Within MEAM (force field), CoFe (R-3m) (+0.75% uniaxial strain along [0001]) is found to have an energy relative to the unstrained cell of 4.040 meV/atom and a uniaxial stress, positive in tension of 9.557 GPa.
Within MACE-MPA-0 (machine-learned potential), Ge2Si (Pmn21) (-4.5% uniaxial strain along [001], other dimensions held) is found to have an energy relative to the unstrained cell of 16.80 meV/atom and a uniaxial stress, positive in tension of -5.468 GPa.
YZn₃PAs₂ (P6̄m2) (+2.25% biaxial strain in the (11-20) plane) was studied in PET-OMAD-S (machine-learned potential), where its energy relative to the unstrained cell equals 8.064 meV/atom and its mean in-plane stress, positive in tension equals 2.220 GPa.
Within SevenNet-l3i5 (machine-learned potential), InGaZnO₄ (R3m) (+0.5% uniaxial strain along [11-20]) is found to have an energy relative to the unstrained cell of 0.133 meV/atom and a uniaxial stress, positive in tension of 0.698 GPa.
InGaN₂ (R3m) (-3.6% biaxial strain in the (0001) plane) was studied in PET-MAD-S 1.6 (machine-learned potential), where its energy relative to the unstrained cell equals 38.65 meV/atom and its mean in-plane stress, positive in tension equals -13.42 GPa.
4H-SiC (P63mc) (-2.4% biaxial strain in the (0001) plane, other dimensions held) was studied in EDIP (force field), where its energy relative to the unstrained cell equals 21.42 meV/atom and its mean in-plane stress, positive in tension equals -14.22 GPa.
SiGe (P3̄m1) (-1.2% biaxial strain in the (0001) plane) was studied in PET-OMat-S (machine-learned potential), where its energy relative to the unstrained cell equals 3.501 meV/atom and its mean in-plane stress, positive in tension equals -2.154 GPa.
Within PBE+D3, SnSiC₂ (P4̄m2) (-3% biaxial strain in the (110) plane) (remark: doubtful) is found to have an energy relative to the unstrained cell of 24.30 meV/atom and a mean in-plane stress, positive in tension of -10.38 GPa.